Calculated properties

[B3LYP-D4/C-PCM] the first intermediate in the aqueous cleavage of the Ti-O bond of Ti(OH)3-OTi(OH)3 (a cluster model of TiO2) by two HF, 3 further explicit waters, etchant at 1 mol/L, its parts already together, a path on which the metal first binds the new group; at this point: with the bond whole and a new group other than water on the metal: interatomic distance between Ti and F in the new bond = 1.866 Å, angle between the newly formed bond and the leaving-group bond = 143 deg
[ωB97X-D3(BJ)] bimolecular gas-phase exchange Ti(CH3)F3 + Al(CH3)3 → Ti(CH3)2F2 + Al(CH3)2F: length of the first reactant's titanium–fluorine bond undergoing reaction = 1.75 Å, BO_Mayer(Ti–F) of the reacting bond in reactant 1 = 0.96, Hirshfeld charge q_Ti in reactant 1 = 0.74 e, second reactant's reacting Al–C bond length = 1.96 Å, Al-C Mayer BO (reacting bond, reactant 2) = 1.05, Hirshfeld charge on Al in the second reactant = 0.59 e